Q: What does LDA give for a neutral Mn-on-Li antisite in LiMnAs (P4/nmm) (24-atom cell)?
A: The electronic density of states near the Fermi level (within about 0.4 eV) is 0.448 states/eV per atom, the near-E_F spin polarization is -17.98 %, the total spin moment per cell is 4.049 Bohr magnetons and the max. atomic spin moment m_s is 3.543 Bohr magnetons.

Q: What does BEEF-vdW give for monoclinic Au2SiSb5Se6 (Cm) (dopants far apart)?
A: The electronic density of states near the Fermi level (within about 0.4 eV) is 0.336 states/eV per atom.

Q: What does PBEsol give for neutral antisite Ga on the N sublattice (1-fold site) in monoclinic Ga5N2P2Sb (Cm) (30-atom supercell) (remark: doubtful: a label or description may not fit the structure that was computed)?
A: The electronic density of states near the Fermi level (within about 0.4 eV) is 0.172 states/eV per atom.

Task: estimate the PBEsol result for a neutral Ta-on-Zr antisite in Zr4TaN4 (I4/m) (36-atom cell).
Answer: electronic density of states near the Fermi level (within about 0.4 eV) 0.322 states/eV per atom

Q: What does HSE06+D3(BJ) give for Ga substituting for In (site 1 of 2) in In3Te4 (R-3m) (1 in 12)?
A: The electronic density of states near the Fermi level (within about 0.4 eV) is 0.184 states/eV per atom.

Task: estimate the r2SCAN result for Hf4Ir3Cu (Pmm2).
Answer: electronic density of states near the Fermi level (within about 0.4 eV) 0.570 states/eV per atom

Q: What does AM05 give for tetragonal InLaO (P4/nmm)?
A: The electronic density of states near the Fermi level (within about 0.4 eV) is 0.449 states/eV per atom.

Task: estimate the LDA result for cubic Ga2V3N (P4132).
Answer: electronic density of states near the Fermi level (within about 0.4 eV) 0.654 states/eV per atom

Task: estimate the PBEsol result for orthorhombic Al5PtNiCo2Ru (Amm2).
Answer: electronic density of states near the Fermi level (within about 0.4 eV) 0.444 states/eV per atom and ΔH_mix relative to RuCo2Ni2Al5 (Amm2) and RuCo2Pt2Al5 (Amm2) 11.01 meV per atom

Q: What does r2SCAN give for a neutral Ni vacancy (next to 3 Au, 3 Bi, 2 In and 6 Ni) in trigonal BiInAuNi3 (P3m1) (36-atom supercell)?
A: The electronic density of states near the Fermi level (within about 0.4 eV) is 0.548 states/eV per atom.

Task: estimate the LDA result for rhombohedral Al4CoIr2La (R-3m).
Answer: electronic density of states near the Fermi level (within about 0.4 eV) 0.440 states/eV per atom

Task: estimate the PBEsol result for 1T-NbS2 (P-3m1).
Answer: electronic density of states near the Fermi level (within about 0.4 eV) 0.523 states/eV per atom

Task: estimate the HSE03 result for tetragonal PtBaGe3 (I4mm).
Answer: electronic density of states near the Fermi level (within about 0.4 eV) 0.301 states/eV per atom

Q: What does PBEsol give for monoclinic Ag5Pt7 (Cm)?
A: The electronic density of states near the Fermi level (within about 0.4 eV) is 0.852 states/eV per atom.

Q: What does r2SCAN give for Hf2PdAg3 (P4mm)?
A: The electronic density of states near the Fermi level (within about 0.4 eV) is 0.385 states/eV per atom.

Task: estimate the PBEsol result for orthorhombic IrZrHf2N (Cmcm).
Answer: electronic density of states near the Fermi level (within about 0.4 eV) 0.536 states/eV per atom